Simulation summary

Crystal  Space group  System  Method  Remark  Result
Ta5W3  P4/mmm  Zr substituting for Ta (site 3 of 3), 1 in 20  DFT-HSE06  -  ΔE_sub 0.91 eV
ordered Zn0.75Cd0.25SiAs2  C2, monoclinic  -  PET-OMat-S (machine-learned potential)  -  Voigt–Reuss–Hill shear modulus 38.92 GPa; Young's modulus E in the Hill approximation 97.13 GPa; frequency of the highest optical mode at Γ in the computed cell 386.5 cm-1; excess enthalpy over a mechanical mixture of I-42d ZnSiAs2 and I-42d CdSiAs2 8.317 meV/atom; Poisson's ratio (Voigt–Reuss–Hill average) 0.248; isotropic aggregate VP 5.009 km/s
Mg2Sc6N  Fm-3m  (111) surface, 20.9 Å film  DFT-PBEsol  -  electron work function 3.99 eV
Ti2GeO6  C2/c, monoclinic  -  DFT-HSE06  doubtful  mh* (harmonic average over directions) 3.148 m_e